Calculated properties

According to r2SCAN meta-GGA, AuHfSi [Pnma] has a mean Bader charge (Hf) of 1.60 e, a mean Bader charge (Au) of -1.35 e and a mean Bader charge (Si) of -0.25 e. At the r2SCAN+U level, Mo₉O₂₅ [Pc] shows a net moment of 0.00 μB per atom.